We ran PBE0-D3(BJ) on gaseous Te(CF3)2 and found that its Te-C bond length (central atom to ligand) is 2.179 Å, its IAO partial charge of the central Te atom is 0.30 e and its Bader partial charge on the Te centre is 0.58 e. We ran ωB97X-D3(BJ) on gaseous TeMe⁺ (triplet, cation of: methyltellurium) and found that its Te–C distance is 2.092 Å. We ran ωB97X-D3(BJ) on gaseous Te(iPr)2 (name: diisopropyltellurium) and found that its center-to-ligand Te-C separation is 2.142 Å and its C–Te–C valence angle is 98 degrees. We ran ωB97X-D3(BJ) on gaseous Te(vinyl)Cl⁻ (doublet, anion of: chloro(vinyl)tellurium) and found that its center-to-ligand Te-C separation is 2.084 Å, its Te–Cl distance is 2.884 Å and its angle subtended at Te by C and Cl is 83 degrees. We ran PBE0-D3(BJ) on gaseous TeMe(NHtBu) and found that its Te-C bond length (central atom to ligand) is 2.131 Å, its Te-N bond length (central atom to ligand) is 2.027 Å, its IAO partial charge of the central Te atom is 0.43 e and its Bader partial charge on the Te centre is 0.64 e. When gaseous Te(tBu)F⁺ (doublet, cation of: (tert-butyl)fluorotellurium) is calculated with ωB97X-D3(BJ), the center-to-ligand Te-C separation is 2.132 Å, the Te–F distance is 1.857 Å and the angle subtended at Te by C and F is 96 degrees. When gaseous TeMe(OH) is calculated with PBE0-D3(BJ), the Te-C bond length (central atom to ligand) is 2.127 Å, the Te-O bond length (central atom to ligand) is 1.968 Å, the IAO partial charge of the central Te atom is 0.58 e and the Bader partial charge on the Te centre is 0.77 e. We ran ωB97X-D3(BJ) on gaseous Te(vinyl)Cl (name: chloro(vinyl)tellurium) and found that its center-to-ligand Te-C separation is 2.080 Å, its Te–Cl distance is 2.320 Å and its angle subtended at Te by C and Cl is 97 degrees. We ran ωB97X-D3(BJ) on gaseous Te(tBu) (name: (tert-butyl)tellurium) and found that its center-to-ligand Te-C separation is 2.158 Å. When gaseous TeMeBr⁻ (doublet, anion of: bromo(methyl)tellurium) is calculated with ωB97X-D3(BJ), the Te–C distance is 2.137 Å, the Te–Br distance is 3.041 Å and the angle subtended at Te by Br and C is 81 degrees. When gaseous Te(tBu)2 is calculated with PBE0-D3(BJ), the Te-C bond length (central atom to ligand) is 2.193 Å, the IAO partial charge of the central Te atom is 0.17 e and the Bader partial charge on the Te centre is 0.31 e. We ran ωB97X-D3(BJ) on gaseous Te(CF3)Cl⁺ (doublet, cation of: chloro(trifluoromethyl)tellurium) and found that its Te–C distance is 2.227 Å, its Te–Cl distance is 2.227 Å and its angle subtended at Te by C and Cl is 95 degrees. When gaseous TeMe(NHMe) (name: methyl(methylamido)tellurium) is calculated with ωB97X-D3(BJ), the center-to-ligand Te-C separation is 2.133 Å, the Te–N distance is 2.004 Å and the angle subtended at Te by C and N is 99 degrees. When gaseous Te(tBu)F (name: (tert-butyl)fluorotellurium) is calculated with ωB97X-D3(BJ), the center-to-ligand Te-C separation is 2.138 Å, the Te–F distance is 1.923 Å and the angle subtended at Te by C and F is 94 degrees.